First-principles data

When Li2RaP2 [I4/mmm] is calculated with r²SCAN shifted to the HSE06 gap, the refractive index at long wavelengths is 2.83, the electronic permittivity is 7.99, the refractive index at 589 nm is 3.35, the birefringence at long wavelengths is 0.301, the birefringence at 589 nm is 0.867 and the onset of direct absorption at 1 per μm is 1.64 eV.

When K₃PaTa₂O₉ [#164] is calculated with r²SCAN shifted to the HSE06 gap, the refractive index at long wavelengths is 2.03, the electronic permittivity is 4.13, the refractive index at 589 nm is 2.08, the birefringence at long wavelengths is 0.000, the birefringence at 589 nm is 0.001 and the Abbe number is 28.

When La₂GeRuO₈ [#5] is calculated with r²SCAN shifted to the HSE06 gap, the refractive index at long wavelengths is 2.26, the electronic permittivity is 5.09, the refractive index at 589 nm is 2.53, the birefringence at long wavelengths is 0.169, the birefringence at 589 nm is 0.392 and the onset of direct absorption at 1 per μm is 2.09 eV.

We ran r²SCAN shifted to the HSE06 gap on Sr2AmNbO6 [P21/c] and found that its refractive index at long wavelengths is 2.07, its electronic permittivity is 4.29, its refractive index at 589 nm is 2.16, its birefringence at long wavelengths is 0.020, its birefringence at 589 nm is 0.029 and its Abbe number is 11.

We ran r²SCAN shifted to the HSE06 gap on Ag2CuPt2O6 [C2/m] and found that its refractive index at long wavelengths is 2.35, its electronic permittivity is 5.53, its refractive index at 589 nm is 2.47, its birefringence at long wavelengths is 0.204, its birefringence at 589 nm is 0.241 and its onset of direct absorption at 1 per μm is 2.80 eV.

We ran r²SCAN shifted to the HSE06 gap + spin-orbit coupling on KBiCd2F8 [Pmmm] and found that its refractive index at long wavelengths is 1.65, its electronic permittivity is 2.72, its refractive index at 589 nm is 1.67, its birefringence at long wavelengths is 0.022, its birefringence at 589 nm is 0.024 and its Abbe number is 40.

When Sr₂IO₅ [#5] is calculated with r²SCAN shifted to the HSE06 gap, the refractive index at long wavelengths is 1.86, the electronic permittivity is 3.47, the birefringence at long wavelengths is 0.302, the birefringence at 589 nm is 1.640, the onset of direct absorption at 1 per μm is 1.93 eV and the calculated onset above band gap is 0.21 eV.

When Pu3TeCl7 [P3m1] is calculated with r²SCAN+rVV10 shifted to the HSE06 gap, the refractive index at long wavelengths is 1.88, the electronic permittivity is 3.54, the refractive index at 589 nm is 1.97, the birefringence at long wavelengths is 0.148, the birefringence at 589 nm is 0.209 and the Abbe number is 9.5.

We ran r²SCAN+rVV10 shifted to the HSE06 gap on KAgTiBr₆ [#163] and found that its refractive index at long wavelengths is 2.09, its electronic permittivity is 4.37, its refractive index at 589 nm is 2.74, its birefringence at long wavelengths is 0.112, its birefringence at 589 nm is 0.707 and its onset of direct absorption at 1 per μm is 2.09 eV.

When Ni₂FeAsO₆ [#146] is calculated with r²SCAN+U shifted to the HSE06 gap, the refractive index at long wavelengths is 2.17, the electronic permittivity is 4.72, the refractive index at 589 nm is 2.27, the birefringence at long wavelengths is 0.028, the birefringence at 589 nm is 0.034 and the Abbe number is 14.

When RbLiBi2Mo4O16 [C2/c] is calculated with r²SCAN shifted to the HSE06 gap + spin-orbit coupling, the refractive index at long wavelengths is 2.22, the electronic permittivity is 4.93, the refractive index at 589 nm is 2.31, the birefringence at long wavelengths is 0.065, the birefringence at 589 nm is 0.083 and the Abbe number is 17.

We ran r²SCAN+U+rVV10 shifted to the HSE06 gap on Tl₂CaMnCl₆ [#148] and found that its refractive index at long wavelengths is 1.89, its electronic permittivity is 3.57, its refractive index at 589 nm is 1.93, its birefringence at long wavelengths is 0.024, its birefringence at 589 nm is 0.025 and its Abbe number is 30.

We ran r²SCAN+rVV10 shifted to the HSE06 gap on Tl3TaSe2S2 [Fmm2] and found that its refractive index at long wavelengths is 2.70, its electronic permittivity is 7.32, its refractive index at 589 nm is 2.99, its birefringence at long wavelengths is 0.015, its birefringence at 589 nm is 0.027 and its onset of direct absorption at 1 per μm is 2.86 eV.

We ran r²SCAN+U shifted to the HSE06 gap on Tl₂SrUBr₈ [#2] and found that its refractive index at long wavelengths is 1.85, its electronic permittivity is 3.43, its refractive index at 589 nm is 1.91, its birefringence at long wavelengths is 0.082, its birefringence at 589 nm is 0.102 and its onset of direct absorption at 1 per μm is 2.78 eV.

When TiTcPtAl [#216] is calculated with r²SCAN shifted to the HSE06 gap, the refractive index at long wavelengths is 5.34, the electronic permittivity is 28.5, the refractive index at 589 nm is 5.79, the onset of direct absorption at 1 per μm is 0.72 eV, the calculated onset above band gap is 0.00 eV and the onset of direct absorption at 10 per μm is 1.14 eV.

When Cs₂CrVBr₆ [#12] is calculated with r²SCAN+U+rVV10 shifted to the HSE06 gap, the refractive index at long wavelengths is 1.82, the electronic permittivity is 3.30, the refractive index at 589 nm is 1.85, the birefringence at long wavelengths is 0.041, the birefringence at 589 nm is 0.044 and the Abbe number is 30.